Calculations on indium sulfide in Cmc2$_{1}$, no. 36 with HSE06 yield a computed E$_{gap}$ of 2.22 eV. Measurements on In2S3 (β, I41/amd) find a band gap of 2.0 eV (direct).